compound; space group; system; method; remark; result; lab value
SO₂Cl₂; Fdd2, orthorhombic; under 1 GPa pressure; rev-vdW-DF2; doubtful: it relaxed to a cell whose proportions differ from the given one's by over 8%; hole effective mass mh* harmonically averaged over directions 4.159 m_0; -
SnO₂; I-42d, tetragonal; -; MACE-MPA-0 (machine-learned potential); -; B0 22 GPa; SnO2 (rutile, P42/mnm): bulk modulus 218 GPa (K' assumed 7)
Al₂In₃P₂N₂As; Pm, monoclinic; uniaxially strained by +3% along [001]; DFT (PBEsol); -; "ΔE vs. the undeformed cell 6.776 meV/atom; uniaxial stress σ (positive in tension) 3.833 GPa"; -
Al₃InP₃Sb; Pmm2, orthorhombic; uniaxially strained by -1% along [001]; r2SCAN meta-GGA; -; theoretical energy gap 1.2 eV; -
MnHgNa₂Cl₆; R3, rhombohedral; ferromagnetic (10-11) planes stacked antiferromagnetically; v2-sregTM; -; largest on-site spin moment 4.435 Bohr magnetons; -
H₃PO₄; Cm, monoclinic; under 4 GPa pressure; HSE06+D3; -; theoretical energy gap 8.1 eV; -
Ga₂S₂Te; I4₁md, tetragonal; -; HSE06 hybrid DFT; -; theoretical direct band gap 3.196 eV; -
VInCsCl₆; P312, trigonal; up-down-up-down spin configuration; HSE06 hybrid DFT; -; theoretical energy gap 2.4 eV; -